| crystal | system | method | remark | C 1s core-level binding energy (CLBE, from the surface's pre-adsorption vacuum level, aligned to one measured peak) [eV] |
|---|---|---|---|---|
| SiO2(101) (α-cristobalite, single SiOH: 4.9 nm⁻²) | C atom (in C2H8AlHfO3; bonded to 3 H and Al; one of 2 alike) of the adsorbed product of the step Hf-O-H* + AlMe3 → Hf-O-AlMe2* + CH4 (earlier: HfCl4 binds at O-H and loses Cl as HCl, then H2O replaces the grafted group's Cl with OH, releasing HCl (three times)), θ = 0.61 nm⁻² | HSE06 ΔSCF on r2SCAN+rVV10 geometries | its lab check passed, but had no case like this; the product may have lower forms | 289.04 |